Calculated properties

r2SCAN+rVV10 run on K3NpCl6 (potassium neptunium chloride) (space group R-3, no. 148) finished: total magnetic moment per atom = 0.4 μB/atom
r2SCAN run on LiMg2HgF8 (lithium magnesium mercury fluoride) (space group Cmmm, no. 65) finished: total magnetic moment per atom = 0.0 μB/atom
r2SCAN run on YCo4Zn8 (space group I4/mmm) finished: total magnetic moment per atom = 0.4 μB/atom
r2SCAN run on Sr8Sn2Ge (strontium tin germanide) (space group C2/m, no. 12) finished: total magnetic moment per atom = 0.3 μB/atom